Al5AsSb4 (R3m) / DFT-PBEsol / unit-cell parameter a: 4.295 Å / unit cell dimension c: 52.61 Å / ρ_calc: 4.130 g/cm³ / mean NN distance: 2.604 Å / shortest Al–neighbor distance in the first coordination shell: 2.470 Å / longest Al–neighbour distance in the first coordination sphere: 2.669 Å
Ti2TaMoSi4 (Pmm2) / PET-OMAD-S (machine-learned potential) / mean atomic volume: 14.7 Å^3/atom